DFT results

crystal & space group & case & theory & result \\
\hline
triclinic hilgardite (Ca$_{2}$H$_{2}$B$_{5}$O$_{10}$Cl) & P1 & neutral hydrogen vacancy defect (site 1 of 2), 40-site supercell & GGA-PBEsol & net spin moment of the cell 1 μB; largest spin moment on one atom 0.432 μB \\
Al1 Pd2 Pt1 & I4/mcm & silver-on-platinum substitution, 1 out of 8 & r²SCAN & lattice constant a 5.405 Å; lattice constant c 8.021 Å; mean distance from the doped site to its 12 nearest neighbours 2.788 Å; change in volume per atom 0.562 % \\